Formula, Case, Functional, "ΔE_ZPE of adsorption, prior to reaction [eV]", Change in zero-point energy from the separated reactants to the separated products [eV]
"TiN(111), with a full layer of NH in the places of the next N", "reaction N-H* + SiH2(NEt2)2 → N-SiH2(NEt2)* + HNEt2 (first ligand exchange), 0.93 nm² cell", r²SCAN+rVV10, 0.01, 0.06